First-principles data

r2SCAN meta-GGA run on ordered Mg0.5Zn0.5Se in Pmc2_1 finished: volume = 24.5 Å³/atom
DFT-LDA run on intermetallic ScTa2Ga4 in I4/mmm finished: density of states within about 0.2 eV of the Fermi level = 0.400 states/eV per atom
DFT (PBEsol) run on scandium aluminum gallium nitride (ScAl2Ga2N5) in I-4m2, -1% biaxial strain parallel to (001) finished: energy relative to the unstrained cell = 1.770 meV/atom, mean in-plane stress, positive in tension = -2.397 GPa
r2SCAN meta-GGA run on intermetallic WMoRuNi in Pmm2, [010] axis strained uniaxially by -1.6% finished: density of states within about 0.2 eV of the Fermi level = 0.919 states/eV per atom, mean Fermi velocity = 3.447 10⁵ m/s, energy relative to the unstrained cell = 4.040 meV/atom, uniaxial stress, positive in tension = -5.785 GPa